First-principles data

fluorinated monoclinic HfO2(-111) surface with 18.3 F atoms per nm², one impact of a neutral 50 eV Ar atom, incident along the normal, aimed at a point 0.1 Å from the middle of the widest gap between the top atoms, on a line that passes 1.73 Å from F 1.0 Å above the top and 1.85 Å from F 0.3 Å above the top, slab at 0 K, depths below the host's highest atom, negative above it by r2SCAN molecular dynamics (remark: one trajectory, not a mean) => total kinetic energy of the slab atoms after 25.2 fs 13.76 eV, total kinetic energy of the slab atoms after 31.8 fs 19.76 eV, total kinetic energy of the slab atoms after 38.7 fs 21.34 eV, total kinetic energy of the slab atoms after 46.1 fs 23.28 eV, total kinetic energy of the slab atoms after 61.5 fs 16.71 eV, total kinetic energy of the slab atoms after 69.3 fs 16.06 eV
clean Mo(110) surface, one impact of a neutral 35 eV Ar atom, incidence: normal, impact parameters: 0.87 Å (first-layer Mo) and 0.84 Å (Mo, 2.1 Å deep), slab temperature: 0 K, depth origin: topmost host atom, positive downward by r2SCAN molecular dynamics (remark: one trajectory, not a mean) => total kinetic energy of the slab atoms after 1 fs 0.00 eV, total kinetic energy of the slab atoms after 6 fs 0.00 eV, total kinetic energy of the slab atoms after 11 fs 0.00 eV, total kinetic energy of the slab atoms after 16 fs 0.00 eV, total kinetic energy of the slab atoms after 21.3 fs 0.17 eV, total kinetic energy of the slab atoms after 26.4 fs 4.45 eV
clean W(100) surface, one impact of a neutral 25 eV He atom, incidence: normal, impact parameters: 1.36 Å (first-layer W) and 1.23 Å (W, 1.5 Å deep), slab temperature: 0 K, depth origin: topmost host atom, positive downward by r2SCAN molecular dynamics (remark: one trajectory, not a mean) => total kinetic energy of the slab atoms after 67.2 fs 0.77 eV, total kinetic energy of the slab atoms after 108.6 fs 1.63 eV
graphite(0001), one impact of a neutral 36 eV Ar atom, incident along the normal, on a line that passes 0.70 Å from C at the top and 0.72 Å from C at the top, slab at 0 K, depths below the host's highest atom, negative above it by r2SCAN molecular dynamics (remark: one trajectory, not a mean) => total kinetic energy of the slab atoms after 1 fs 0.00 eV, total kinetic energy of the slab atoms after 5.9 fs 0.00 eV, total kinetic energy of the slab atoms after 10.9 fs 0.08 eV, total kinetic energy of the slab atoms after 16.4 fs 1.75 eV, total kinetic energy of the slab atoms after 19 fs 4.43 eV, total kinetic energy of the slab atoms after 25.4 fs 12.95 eV
chlorine-terminated silicon (100) in the 2×1 reconstruction (one Cl at each end of every dimer), one impact of a neutral 50 eV Ar atom, incident along the normal, on a line that passes 0.51 Å from Cl 1.9 Å above the top and 0.27 Å from Si at the top, slab at 0 K, depths below the host's highest atom, negative above it by r2SCAN molecular dynamics (remark: one trajectory, not a mean) => total kinetic energy of the slab atoms after 376 fs 12.72 eV
bare Ru(0001), one impact of a neutral 25 eV F atom, incident along the normal, aimed at a point 0.1 Å from the highest Ru atom, on a line that passes 0.10 Å from Ru at the top and 1.48 Å from Ru 2.0 Å below the top, slab at 0 K, depths below the host's highest atom, negative above it by r2SCAN molecular dynamics (remark: one trajectory, not a mean) => total kinetic energy of the slab atoms after 0.5 fs 0.00 eV, total kinetic energy of the slab atoms after 4.3 fs 0.00 eV, total kinetic energy of the slab atoms after 8 fs 0.00 eV, total kinetic energy of the slab atoms after 12.4 fs 3.00 eV, total kinetic energy of the slab atoms after 14.6 fs 10.35 eV, total kinetic energy of the slab atoms after 20.1 fs 12.82 eV
monolayer of MoS2, one impact of a neutral 25 eV Ar atom, incident along the normal, aimed at a point 0.1 Å from the middle of the widest gap between the top atoms, on a line that passes 1.73 Å from S at the top and 1.87 Å from S at the top, slab at 0 K, depths below the host's highest atom, negative above it by r2SCAN molecular dynamics (remark: one trajectory, not a mean) => total kinetic energy of the slab atoms after 582.7 fs 8.19 eV
clean Pt(111) surface, one impact of a neutral 6.8 eV Xe atom, incidence angle 45° from the surface normal, impact parameters 1.63 and 1.95 Å to two top-layer Pt atoms, slab at 0 K, depth measured from the topmost host atom, positive inward by r2SCAN molecular dynamics (remark: one trajectory, not a mean) => total kinetic energy of the slab atoms after 132.3 fs 0.64 eV, total kinetic energy of the slab atoms after 189.7 fs 1.18 eV, total kinetic energy of the slab atoms after 244.4 fs 0.85 eV, total kinetic energy of the slab atoms after 298.7 fs 0.95 eV, total kinetic energy of the slab atoms after 353.4 fs 1.47 eV, total kinetic energy of the slab atoms after 394.4 fs 1.55 eV